- alpha-CaAlF5 [C2/c]: DFT-r2SCAN density ρ 2.94 g/cc, energy relative to competing phases 5 meV/atom, E_coh per atom 5.46 eV per atom
- ThFe12 [Cmmm]: DFT-r2SCAN density ρ 8.22 g/cc, energy relative to competing phases 204 meV/atom, E_coh per atom 4.56 eV per atom, total DOS at the Fermi energy 0.78 per eV per atom
- RbCl3 [Pm-3n]: DFT-r2SCAN cell volume per atom 25.1 Å^3/atom
- NaCr3Se3S2 [P21/m]: DFT-PBE cell volume per atom 19.9 Å^3/atom
- PbCd4HfO8 [P2/m]: DFT-r2SCAN density ρ 8.69 g/cc, energy relative to competing phases 26 meV/atom, E_coh per atom 4.32 eV per atom
- Ca12Ni2Sn3 [I4/mmm]: DFT-r2SCAN cell volume per atom 30.3 Å^3/atom
- bismuthinite (Bi2S3) [Pnma]: r2SCAN+rVV10 formation energy -0.45 eV per atom [lab value: formation enthalpy = -143.1 kJ/mol (bismuthinite)]
- Cs2NiGeBr6 [P-3m1]: DFT-r2SCAN density ρ 4.36 g/cc, energy relative to competing phases 26 meV/atom, E_coh per atom 3.02 eV per atom
- HeMnF3 [I4/mcm]: r2SCAN+U cell volume per atom 11.6 Å^3/atom
- filled skutterudite LaOs4P12 [Im-3]: DFT-r2SCAN net magnetic moment μ 0.00 μB/atom
- Rb3P [P63/m]: DFT-r2SCAN computed band-gap energy 0.00 eV
- LaTiSbO [P4/nmm]: r2SCAN+rVV10 cell volume per atom 21.7 Å^3/atom
- Bi2CuO2I3 [P21/m]: r2SCAN+rVV10 net magnetic moment μ 0.00 μB/atom
- BaSrScOsO6 [F-43m]: DFT-r2SCAN formation energy -2.78 eV per atom
- LiBa2O2Br [P3m1]: r2SCAN+rVV10 net magnetic moment μ 0.00 μB/atom
- SrRhSn2 [Cmcm]: DFT-r2SCAN cell volume per atom 25.8 Å^3/atom